formula, symmetry, system, functional, result
MnTe2S6, "C2/m, No. 12", -, PBEsol+DMFT, largest long-lived d-shell local moment in the paramagnetic state 3.197 μ_B; maximum instantaneous local moment of a d shell 3.425 μ_B
Sc12FeRu17Sn6, P-31m, -, PBEsol+DMFT, largest long-lived d-shell local moment in the paramagnetic state 2.035 μ_B; maximum instantaneous local moment of a d shell 2.378 μ_B
MnFe3Co, "Imm2, No. 44", "(100) face, t_film = 3.6 Å", PBEsol+DMFT, largest long-lived d-shell local moment in the paramagnetic state 3.765 μ_B; maximum instantaneous local moment of a d shell 3.876 μ_B
InMn2Rh3, P4/mmm, -, PBEsol+DMFT, largest long-lived d-shell local moment in the paramagnetic state 3.926 μ_B; maximum instantaneous local moment of a d shell 4.037 μ_B
Ni3In, Pm-3m, -, PBEsol+DMFT, largest long-lived d-shell local moment in the paramagnetic state 0.202 μ_B; maximum instantaneous local moment of a d shell 1.000 μ_B
SrRuGa, "P4/nmm, No. 129", "(101) face, t_film = 3.8 Å", PBEsol+DMFT, largest long-lived d-shell local moment in the paramagnetic state 0.129 μ_B; maximum instantaneous local moment of a d shell 1.481 μ_B; quasiparticle mass renormalization 1.122
CaMnCl6, "C2, No. 5", -, PBEsol+DMFT, largest long-lived d-shell local moment in the paramagnetic state 3.230 μ_B; maximum instantaneous local moment of a d shell 3.440 μ_B
Mg2Zn5O7, "Immm, No. 71", "substitutional Cu impurity at the Zn site (site 2 of 3), doped with 20% copper", PBEsol+DMFT, largest long-lived d-shell local moment in the paramagnetic state 0.874 μ_B; maximum instantaneous local moment of a d shell 0.945 μ_B
V2Ni3, "Cmcm, No. 63", -, PBEsol+DMFT, largest long-lived d-shell local moment in the paramagnetic state 0.604 μ_B; maximum instantaneous local moment of a d shell 1.994 μ_B; quasiparticle mass renormalization 1.645
Mn4GaC2As, "P-6m2, No. 187", -, PBEsol+DMFT, largest long-lived d-shell local moment in the paramagnetic state 1.323 μ_B; maximum instantaneous local moment of a d shell 2.273 μ_B; quasiparticle mass renormalization 2.978
Y3RhIn2Al3, "P-62m, No. 189", "(10-10) face, t_film = 6.2 Å", PBEsol+DMFT, largest long-lived d-shell local moment in the paramagnetic state 0.047 μ_B; maximum instantaneous local moment of a d shell 1.182 μ_B; quasiparticle mass renormalization 1.007
LaFe2PN, "Cmcm, No. 63", "substitutional Se impurity at the P site, 1 out of 6", PBEsol+DMFT, largest long-lived d-shell local moment in the paramagnetic state 0.756 μ_B; maximum instantaneous local moment of a d shell 1.966 μ_B
MgTi2O4, I41/amd, -, PBEsol+DMFT, largest long-lived d-shell local moment in the paramagnetic state 0.402 μ_B; maximum instantaneous local moment of a d shell 1.347 μ_B
Hf2AlB6, -, "(10-10) slab, ~9 Å thick ({11-20} of the parent hexagonal lattice), outermost Hf replaced by Ti", PBEsol+DMFT, largest long-lived d-shell local moment in the paramagnetic state 0.198 μ_B; maximum instantaneous local moment of a d shell 1.582 μ_B; quasiparticle mass renormalization 1.109
Zr2RhPt3Si4, P-4m2, "neutral Si vacancy (site 3 of 3), 40-atom cell", PBEsol+DMFT, largest long-lived d-shell local moment in the paramagnetic state 0.025 μ_B; maximum instantaneous local moment of a d shell 1.192 μ_B
Fe13Ge3, "Pm-3m, No. 221", "substitutional Be impurity at the Fe site (site 1 of 4), 1 out of 26", PBEsol+DMFT, largest long-lived d-shell local moment in the paramagnetic state 2.331 μ_B; maximum instantaneous local moment of a d shell 2.611 μ_B
TaRh, "P2/m, No. 10", "(001) face, t_film = 4.5 Å", PBEsol+DMFT, largest long-lived d-shell local moment in the paramagnetic state 0.049 μ_B; maximum instantaneous local moment of a d shell 1.260 μ_B; quasiparticle mass renormalization 1.037
D019 Fe3Ga, P63/mmc, "Ag substituting for Fe, 8.33% Ag", PBEsol+DMFT, largest long-lived d-shell local moment in the paramagnetic state 1.689 μ_B; maximum instantaneous local moment of a d shell 2.287 μ_B
CoPt2Pd, "P4/mmm, No. 123", "(110) face, t_film = 5.7 Å", PBEsol+DMFT, largest long-lived d-shell local moment in the paramagnetic state 1.817 μ_B; maximum instantaneous local moment of a d shell 2.000 μ_B
Ca2RuH6, "Fm-3m, No. 225", -, PBEsol+DMFT, largest long-lived d-shell local moment in the paramagnetic state 0.000 μ_B; maximum instantaneous local moment of a d shell 1.194 μ_B
V2Pt, "I4/mmm, No. 139", "(001) face, t_film = 11.8 Å", PBEsol+DMFT, largest long-lived d-shell local moment in the paramagnetic state 1.253 μ_B; maximum instantaneous local moment of a d shell 2.351 μ_B; quasiparticle mass renormalization 1.811
infinite-layer SrCuO2, "P4/mmm, No. 123", -, PBEsol+DMFT, largest long-lived d-shell local moment in the paramagnetic state 0.164 μ_B; maximum instantaneous local moment of a d shell 0.749 μ_B
Ti6Pb2O, "P-3m1, No. 164", "substitutional In impurity at the Pb site, 1 out of 6", PBEsol+DMFT, largest long-lived d-shell local moment in the paramagnetic state 0.307 μ_B; maximum instantaneous local moment of a d shell 1.676 μ_B
FeCoPd2, "I4/mmm, No. 139", "neutral Fe vacancy, supercell size: 32 atoms", PBEsol+DMFT, largest long-lived d-shell local moment in the paramagnetic state 2.878 μ_B; maximum instantaneous local moment of a d shell 3.000 μ_B